{"formula": "orthorhombic Sn₂Zn₉Ni₁₂Ge", "sg": "Pmmm", "xc": "DFT (r2SCAN)", "volume [Å³ per atom]": 12.2}
{"formula": "tetragonal N₈H₃₂MnO₃₂I₇", "sg": "P4̄", "case": "start: r²SCAN", "xc": "GW (G0W0@r²SCAN)", "calculated band gap [eV]": 5.48}
{"formula": "Tl3ScIn2Se6", "sg": "I4/mcm", "xc": "r²SCAN+rVV10", "formation energy [eV per atom]": -0.87}
{"formula": "orthorhombic Y₂SrTe₄", "sg": "Pnma", "xc": "r²SCAN+rVV10", "net magnetic moment [μB per atom]": 0.00}
{"formula": "rhombohedral Al₁₂C₃N₈", "sg": "R3m", "case": "neutral V_N center, N-rich", "xc": "DFT (r2SCAN)", "formation energy [eV]": 4.54}
{"formula": "CuHgSi3P5", "sg": "C2", "case": "(001) surface", "xc": "DFT (r2SCAN)", "ionization potential [eV]": 4.64}
{"formula": "Cs2CuAlCl5F", "sg": "P-1", "xc": "hybrid DFT (HSE06)", "calculated least direct gap [eV]": 4.88, "calculated band gap with spin-orbit coupling [eV]": 4.78, "density [g/cm³]": 2.61, "energy above competing phases [meV/atom]": 25}
{"formula": "monoclinic Ag₂Pd₅Mg", "sg": "P2/m", "xc": "DFT (r2SCAN)", "volume [Å³ per atom]": 15.6}
{"formula": "orthorhombic ZrPd₂Ba₄O₈", "sg": "Immm", "xc": "hybrid DFT (HSE06)", "calculated band gap [eV]": 1.74}
{"formula": "orthorhombic PbGe₄O₁₀ (102) surface", "sg": "Pnnm", "xc": "band alignment in G0W0 (on r²SCAN's bands)", "remark": "about 0.4 eV less on a face of like energy", "ionisation energy by G0W0 [eV]": 9.38, "electron affinity by G0W0 [eV]": 6.64}
{"formula": "MnNi", "sg": "P4/nmm", "xc": "DFT (r2SCAN)", "formation energy [eV per atom]": -0.16}
{"formula": "rhombohedral V₂Ca₃O₈ (101̄1) surface", "sg": "R3̄m", "xc": "r²SCAN+rVV10", "remark": "perhaps lowered by a distortion", "surface energy [J/m²]": 0.82}
{"formula": "CsIn3Br6", "sg": "Pnnm", "case": "(001) surface", "xc": "DFT (r2SCAN)", "remark": "on (001), next to Br and In", "barrier to splitting adsorbed H2 in r2SCAN [eV]": 1.12, "barrier to splitting gaseous H2 in r2SCAN [eV]": 1.06, "energy of H2's fragments side by side in r2SCAN [eV]": 0.99, "transition-state energy for splitting H2 in r2SCAN [eV]": 1.06}
{"formula": "monoclinic Nb₂PbO₆ (001) surface", "sg": "C2/c", "xc": "DFT (r2SCAN)", "surface energy [J/m²]": 0.68}
{"formula": "tetragonal Pd₄KSe₂Br₄", "sg": "P4̄2m", "xc": "DFT (r2SCAN)", "net magnetic moment [μB per atom]": 0.00}
{"formula": "Rb2BaSi2Te2O12", "sg": "R-3", "xc": "r²SCAN+rVV10", "density [g/cm³]": 5.01, "energy above competing phases [meV/atom]": 69, "cohesive energy [eV/atom]": 4.91}
{"formula": "Ru22H3", "sg": "P21/m", "xc": "DFT (r2SCAN)", "net magnetic moment [μB per atom]": 0.00}
{"formula": "tetragonal TaHf₂N₂", "sg": "P4/nmm", "xc": "DFT (r2SCAN)", "bulk modulus [GPa]": 256}
{"formula": "Gd2MoO6", "sg": "I41/acd", "xc": "DFT (r2SCAN)", "mean surface energy of the equilibrium shape [J/m²]": 0.72, "share of the equilibrium shape on its main form of face [%]": 86, "flatness of the equilibrium shape": 1.02, "elongation of the equilibrium shape": 1, "sphericity of the equilibrium shape": 0.88, "formation energy of a 5 nm particle [eV per atom]": -3.056}
{"formula": "monoclinic MoWC (210) surface", "sg": "P2₁/c", "xc": "DFT (r2SCAN)", "work function [eV]": 3.87}
{"formula": "Hf3CTe", "sg": "Cmcm", "xc": "DFT (r2SCAN)", "density [g/cm³]": 12.38, "energy above competing phases [meV/atom]": 51, "cohesive energy [eV/atom]": 6.56, "states at Fermi level [per eV per atom]": 0.26}
{"formula": "monoclinic IrGa₅Si₃O₁₅", "sg": "P2₁/m", "xc": "HSEsol", "net magnetic moment [μB per atom]": 0.00}
{"formula": "orthorhombic LiNaO", "sg": "Pnma", "xc": "DFT (r2SCAN)", "bulk modulus [GPa]": 65}
{"formula": "cubic Cd₂P₅ (211) surface", "sg": "F4̄3m", "xc": "DFT (r2SCAN)", "remark": "may be polar", "surface energy [J/m²]": 0.71}